At the HISS level, substitutional Si on an Al site near the amorphous Al2O3/amorphous SiO2 interface (1.0 Å into the amorphous Al2O3 from interface 2, at a site bonded to 4 O) (remark: one site in one model; one charge is only metastable; the glass itself may hold the carrier; the same calculation in HSE06 missed its lab check) shows a transition level above valence band of amorphous Al2O3 (+1/0) of 6.70 eV. At the DFT-HSE06 level, a V_As centre in the near-interface region of Al2O3 on cation-terminated In0.5Ga0.5As(001) (2.0 Å into the In0.5Ga0.5As from interface 1, the upper cation-terminated (001) face of In0.5Ga0.5As against Al2O3, at a site bonded to 2 Ga + 2 In) (remark: one site in one model; one charge is only metastable; includes a wider rearrangement of the stack; this method missed its lab check) shows a transition level above valence band of amorphous Al2O3 (0/-1) of 2.92 eV, a transition level below conduction band of amorphous Al2O3 (0/-1) of 2.51 eV, a transition level above valence band of In0.5Ga0.5As (-1/-2) of 1.93 eV, a transition level below conduction band of In0.5Ga0.5As (-1/-2) of -1.42 eV, a transition level above valence band of amorphous Al2O3 (-1/-2) of 4.31 eV and a transition level below conduction band of amorphous Al2O3 (-1/-2) of 1.13 eV.